Calculated properties

PdAuTe<sub>4</sub> in P2/m by r²SCAN+rVV10 => elastic constant C<sub>11</sub> 55.0 GPa, elastic constant C<sub>12</sub> 35.5 GPa, elastic constant C<sub>13</sub> 15.4 GPa, elastic constant C<sub>22</sub> 130 GPa, elastic constant C<sub>23</sub> 26.9 GPa, elastic constant C<sub>33</sub> 58.9 GPa
Sb<sub>4</sub>Se<sub>3</sub> in R-3m by r²SCAN+rVV10 => perceptual lightness L* 83, color coordinate a* -3, colour coordinate b* 1, chroma C* 3
La<sub>3</sub>BiO<sub>3</sub> in C2/m by r2SCAN => hole mass along the b-axis 0.13 m_e, hole effective mass at 17° from the c axis 4.2 m_e, m<sub>h</sub>* (17° from a*) 11 m_e
CsFeInF6 in C2 by r²SCAN+U => average electron effective mass 0.64 m_e
SrNi<sub>2</sub>Ir<sub>3</sub> in P6/mmm by r2SCAN => optical dielectric constant (real part, 633 nm) -8.2, dielectric loss factor ε″ at 633 nm wavelength 30
CaNiO<sub>3</sub> in R-3c by r²SCAN+U => free-carrier plasma frequency 1.09 eV, rms Fermi velocity ⟨v_F²⟩^(1/2) 1.31 ×10⁵ m/s, ρ<sub>0</sub> × λ 61.3 ×10⁻¹⁶ Ω m², smallest intraband plasma frequency 1.01 eV, largest intraband plasma frequency 1.23 eV, ρλ product along the best axis 51.7 ×10⁻¹⁶ Ω m²
C13H18N4O2S in P-1 by r²SCAN+rVV10 shifted to the HSE06 gap => direct absorption onset at α = 1 μm⁻¹ 4.42 eV, calculated energy difference ΔE (absorption onset minus band gap) 0.04 eV, direct absorption onset at α = 10 μm⁻¹ 4.55 eV, direct optical absorption coefficient α at λ = 589 nm 0.00 per μm, η<sub>max</sub> of an ideal 0.5 μm thick solar cell (direct transitions only) 0.0 %
GdNbO<sub>4</sub> in P2/c by r2SCAN => average electron effective mass 2.40 m_e
YScSn in P4/nmm by r2SCAN => mean atomic volume 26.5 A^3/atom
C15H18O3S in P21 by r²SCAN+rVV10 shifted to the HSE06 gap => index of refraction along b at a wavelength of 589 nm 1.70, index of refraction at 589 nm approximately perpendicular to the bc-plane 1.75, n(589 nm) at 3° from c 1.79
RbAgTiCl<sub>6</sub> in P312 by r2SCAN => r2SCAN E<sub>g</sub> w/o SOC 1.36 eV
TlZrF<sub>5</sub> in P2<sub>1</sub>/c by r²SCAN + SOC => valence-band spin-splitting energy 0.00 meV, valence-band spin-splitting coefficient α 0.00 eV Å, CB spin splitting 0.00 meV, spin-splitting coefficient α for conduction electrons 0.00 eV Å
Ag5Bi in Cmmm by r2SCAN => electric field gradient V<sub>zz</sub> at Bi 11.9 ×10²¹ V/m², Bi quadrupolar asymmetry parameter η<sub>Q</sub> 0.02, Bi quadrupolar coupling constant C<sub>Q</sub> (absolute value) 121 MHz, frequency of the uppermost Bi NQR line 20.2 MHz
Na4MnPu3Se8 in R-3m by r²SCAN+rVV10 => spin polarisation of the current 100 %
V<sub>3</sub>Fe<sub>4</sub>Ga in R-3m by r2SCAN => λ at the reflectance dip 560 nm, reflectance R(λ<sub>dip</sub>) 48 %
Zr<sub>2</sub>PdGa in Amm2 by r2SCAN => K<sub>0</sub> 131 GPa